Computed values

1. monoclinic Pb3(AsO4)2 (P21/c): r²SCAN incompressibility 48 GPa
2. tetragonal CsMnBi (P4/nmm): HSE calculated direct gap E_g^dir 1.27 eV